Simulation summary

r²SCAN run on Pt₅Cu intermetallic [C2/m, monoclinic], (100) slab, 17.4 Å film finished: γ_surf = 1.92 J m-2
PBEsol run on YRh₂Sn intermetallic [P4/mmm, tetragonal], neutral Y_Sn, 32-atom cell, from the pure elements finished: formation energy E_f = -0.18 eV